First-principles data

crystal & case & functional & remark & solute segregation energy, referenced to a substitutional site in bulk W (negative values favour segregation) [eV] \\
\hline
titanium solute at the Σ3[1-10](111) symmetrical tilt grain boundary in body-centered cubic tungsten & W substitutional site, 2.9 Å off the boundary plane, 1 solute/0.70 nm² & r2SCAN & this method missed its lab check & 0.23 \\